First-principles data

DFT (r2SCAN) run on aluminum nitride (space group #186), Y on Al's site at the perfect basal screw dislocation, Burgers vector 1/3⟨11-20⟩, line along ⟨11-20⟩, core structure: shuffle set, in the middle of a six-membered ring, one defect per 12.4 Å of line finished: distance between yttrium and its closest atom in the bulk, charge 0 = 2.16 Å, Löwdin atomic charge on Y in the bulk (q = 0) = 1.02 e, relaxation volume in the bulk, charge state 0 = 12.8 Å³